Simulation summary

compound  symmetry  system  observed  method  remark  result
chalcopyrite BeSnAs2  -  -  -  r2SCAN+rVV10  -  theoretical density 5.24 g cm⁻³; energy above the convex hull of competing phases -77 meV/atom; atomization energy per atom 3.62 eV per atom
Zn4P6N12S  I-43m  (100) face  -  DFT-r2SCAN  -  surface energy γ 2.15 J m-2
Y2Ta2O7Cl2  C2/m  -  -  DFT-r2SCAN  -  calculated VBM–CBM gap 3.69 eV
TiS2  P6_3mc  -  TiS2 (α, P-3m1): formation enthalpy = -97.3 kcal/mol (298 K)  r2SCAN+D4  -  ΔEf -1.51 eV per atom
LiAuF6  R-3  -  -  DFT-r2SCAN  -  EST (hole) 0.47 eV; STH level depth 1.16 eV
Tb6Ni2Sn  Immm  -  -  DFT-r2SCAN  4f moments left out  net magnetization 0.00 μ_B/atom
CuTe2I  P2_1/c  -  -  r2SCAN+rVV10  -  ΔEf -0.14 eV per atom
Ni3Te2  P21/m  -  -  DFT-r2SCAN  -  ΔEf -0.15 eV per atom
Cu2Al3  P-3m1  (01-11) face  -  DFT-r2SCAN  -  workfunction 4.23 eV
KTh4Si5  Cmcm  (010) surface  -  DFT-PBE  -  surface energy γ 0.08 J m-2
ordered RbI0.25Cl0.75  Im-3m  -  -  r2SCAN+rVV10  -  EST (hole) 0.81 eV; STH level depth 2.44 eV
NbAs  P-6m2  (11-20) face  -  r2SCAN+rVV10  -  surface energy γ 2.34 J m-2
NaLuO2  I4_1/amd  -  -  DFT-r2SCAN  -  hydrogenic donor binding energy 22.91 meV; hydrogenic donor radius 17.2 Å; static dielectric constant for point-charge screening 18.2
AcAlSi  C2/m  (31-2) face  -  DFT-r2SCAN  -  workfunction 3.63 eV
matlockite-type EuOCl  -  -  -  DFT-r2SCAN  -  elongation of the Wulff shape 1; flatness of the equilibrium crystal shape 4.26; Wulff area fraction of the main facet family 67 %; average surface energy γ_avg of the Wulff particle 0.38 J m-2; formation energy E_f of 5 nm NPs -2.817 eV per atom; degree of sphericity of the equilibrium crystal habit 0.66
CaCo2Al4Si3  P-3m1  (01-12) surface, no spin  -  DFT-r2SCAN  -  workfunction 4.23 eV
cubic Zr2C  -  He(i) center  -  DFT-r2SCAN  -  Eb of one added He atom -1.92 eV; partial atomic volume of a single added He atom 2.7 Å³; M_tot(host cell + one He atom) − M_tot(host cell) 0.00 μ_B
Si: silicon with 1 C, 2 O and 1 H added, and 1 Si removed, structure 3ab618  -  -  -  Ours   (PBEsol)  -  energy relative to the initial configuration 0.26 eV
LiBa2MgSi2  P-4m2  -  -  DFT-PBE  -  theoretical density 3.57 g cm⁻³; energy above the convex hull of competing phases 45 meV/atom; atomization energy per atom 2.99 eV per atom; N(EF) 0.56 per eV per atom
Rb2O  P-3m1  (0001) surface  -  r2SCAN+rVV10  -  surface energy γ 0.07 J m-2
Ba11Te3S6F4  R-3m  -  -  DFT-HSE06  -  calculated lowest direct bandgap 2.38 eV
K2MgAs2O7  P-42_1m  -  -  DFT-r2SCAN  -  net magnetization 0.00 μ_B/atom
Ca3Mg4Si4  Immm  -  -  DFT-r2SCAN  -  ΔEf -0.43 eV per atom
antifluorite Li2S  Fm-3m  -  -  r2SCAN+rVV10  -  calculated VBM–CBM gap 3.80 eV